Calculations on MgAl2Se4 in P-42m with r²SCAN+D4 yield an effective mass of electrons of 0.24 m0.
Calculations on Mn3HgTe4 in P1 with HSE12s yield an effective mass of electrons of 0.20 m0.
Calculations on scandium lanthanum bismuth oxide (Sc2LaBiO6) in Cc, monoclinic with DFT-r2SCAN yield an effective mass of electrons of 0.68 m0.
Calculations on Hg3Cd3Se2Te4 in C222, orthorhombic with r²SCAN+D3(BJ)-ATM (remark: doubtful: the gap is so narrow that the bands may be inverted) yield an effective mass of electrons of 0.02 m0.
With MS0, we obtain for copper silver bromide (Cu3AgBr4) in P-43m, cubic an effective mass of electrons of 0.19 m0.
With DFT (LDA), we obtain for Cd3Al2GaSb3Te3 in Cm an effective mass of electrons of 0.04 m0.
With DFT (LDA), we obtain for Na2SrSiS3Se in Cm, monoclinic an effective mass of electrons of 0.26 m0.
With optPBE-vdW, we obtain for Tl3Sr2BaS3Cl3 in Cm, monoclinic an effective mass of electrons of 0.36 m0.
Calculations on HfZrRh2P2 in R3m with DFT-r2SCAN yield an effective mass of electrons of 0.34 m0.
With WC, we obtain for TaYN2O in Ima2, orthorhombic an effective mass of electrons of 0.46 m0.
Calculations on Pb3CdS2Se2 in Pmm2, orthorhombic with DFT-HSE06 yield an effective mass of electrons of 0.26 m0.
Calculations on lithium tantalum niobium oxide (LiTaNb2O8) in Cm, monoclinic with DFT-PBEsol (remark: doubtful) yield an effective mass of electrons of 1.38 m0.
Calculations on ZrSi3C4 in R3m, rhombohedral with DFT-PBEsol yield an effective mass of electrons of 0.57 m0.
With rev-vdW-DF2, we obtain for Sn2Hf2Se5S3 in Cm, monoclinic (remark: doubtful) an effective mass of electrons of 0.45 m0.
With optB88-vdW, we obtain for GaInSSe in R3m, rhombohedral an effective mass of electrons of 0.13 m0.
Calculations on ZnSrBaO2Br2 in Cm, monoclinic with r²SCAN+D4 yield an effective mass of electrons of 0.39 m0.